Calculated properties

Formula & Symmetry & Theory & Remark & Energy of mixing from RbH and CsH in the Fm-3m structure [meV/atom] \\
\hline
ordered Cs0.25Rb0.75H & Pm-3m, #221 & PW91 & doubtful: it includes the strain energy of another functional's geometry & 8.919 \\